DFT results

Calculations on h-magnesia with r²SCAN+rVV10 yield a magnetic moment of 0.0 μB/atom.
Calculations on AgAlGeSe4 (I-4) with DFT-r2SCAN yield a magnetic moment of 0.0 μB/atom.
Calculations on Cu16Mg7FeO32 (P1) with DFT-HSE06 (remark: the magnetic order is undecided) yield a magnetic moment of 0.1 μB/atom.
Calculations on RuSb7Te16F48 (P1) with r²SCAN+rVV10 (remark: the magnetic order is undecided) yield a magnetic moment of 0.0 μB/atom.
Calculations on LaAg2Al3 (P6/mmm) with DFT-r2SCAN yield a magnetic moment of 0.0 μB/atom.
With DFT-r2SCAN, we obtain for Ti4C3 (C2/m) a magnetic moment of 0.0 μB/atom.
Calculations on ScWO4 (P-1) with r²SCAN+U (remark: the magnetic order is undecided) yield a magnetic moment of 0.2 μB/atom.
With r²SCAN+U, we obtain for SrNi2(AsO4)2 (R-3) a magnetic moment of 0.0 μB/atom.
With DFT-r2SCAN, we obtain for Ti2PdCu2 (Immm) a magnetic moment of 0.0 μB/atom.
With r²SCAN+U+rVV10, we obtain for SrFe2(P2O7)2 (P-1) a magnetic moment of 0.0 μB/atom.
With DFT (LDA), we obtain for La2Rh2Cd (P4/mbm) a magnetic moment of 0.0 μB/atom.
Calculations on Zr10Al3Sb3 (P-62m) with DFT-PBEsol yield a magnetic moment of 0.0 μB/atom.
Calculations on rhombohedral Ba2BiSbO6 with DFT-r2SCAN yield a magnetic moment of 0.0 μB/atom.
Calculations on RuSi15C16 (I-43m) with DFT-r2SCAN yield a magnetic moment of 0.0 μB/atom.
Calculations on Rb2HgSnS4 (C2) with DFT-HSE06 yield a magnetic moment of 0.0 μB/atom.
With DFT-r2SCAN, we obtain for lead molybdenum sulfide Chevrel phase (remark: the magnetic order is undecided) a magnetic moment of 0.1 μB/atom.
Calculations on Zr15MoO32 (P1) with DFT-r2SCAN (remark: the magnetic order is undecided) yield a magnetic moment of 0.0 μB/atom.
With rev-vdW-DF2, we obtain for YGaSe3 (Cmc21) a magnetic moment of 0.0 μB/atom.
Calculations on langasite-type Sr3Fe3TaSi2O14 with PBE0 (remark: the magnetic order is undecided) yield a magnetic moment of 0.2 μB/atom.
Calculations on LiNi4O5 (C2/m) with DFT-r2SCAN yield a magnetic moment of 0.0 μB/atom.
Calculations on AgScSe2 (P-3m1) with DFT-HSE06 yield a magnetic moment of 0.0 μB/atom.
With DFT-HSE06, we obtain for melilite-type Ba2MnSi2O7 a magnetic moment of 0.0 μB/atom.
Calculations on La9In3O2 (P-3m1) with DFT-r2SCAN yield a magnetic moment of 0.0 μB/atom.
With DFT-r2SCAN, we obtain for ZrGa (Fm-3m) a magnetic moment of 0.0 μB/atom.